Task: estimate the r2SCAN result for a complex of a missing oxygen atom and lanthanum incorporated on the aluminum sublattice (v_O–La_Al) in corundum (aluminum(III) oxide) (charge 0, atom: Al with 5 O at 1.83 to 2.03 Å, 1.9 Å from the defect) (remark: the vacancy's electrons may be shared out unevenly).
Answer: Bader charge of Al (ground state) 1.54 e and change in the Bader charge of Al (from the perfect crystal) -0.97 e